RPBE on r2SCAN geometries gives the recoil ejection of HfCl from the surface of amorphous HfO₂ with 6.7 OH per 100 Å², then with 6.7 OH per 100 Å² replaced by Cl (kick along the outward normal to the group HfCl as a whole with ligands that it shared with its neighbours, which has 3 Hf-O, 3 Hf-Cl and 1 Cl-Hf bonds to the surface and whose Hf lies 3.66 Å below the highest atom, 1.19 nm² cell at 0 K) (remark: not checked against measurements; a learned potential made the glass) an E_removal (neutral HfCl to infinite separation, unrelaxed) of 16.47 eV.